Crystal  Case  Theory  Remark  Result
non-crystalline Al₃O₃N  reaction Al-O + HCl → Al-Cl + H-O of one molecule with one Al-O bond, one site chosen for a low TS energy: bond length 1.81 Å, Al under attack bound to 4 O and 1 N, departing O bound to 3 Al at 102° and 130° from the bond  r²SCAN+rVV10  this method missed its lab check on reaction energies; a learned potential made the glass; other bonds change too; the search is unsure in glasses with a metal; the molecule falls apart with no barrier; the attacked bond doesn't fully break  reaction energy (from the free gas and the empty glass, negative if favourable) 1.08 eV
BH₃* dissociation to BH₂* + H* on B/Mo(321) with 16.2 B atoms/nm²  1.11 nm² surface supercell  r²SCAN+rVV10//rev-vdW-DF2  not checked against measurements; the search may have missed a lower arrangement of the layer  reaction energy (each species adsorbed separately) -0.18 eV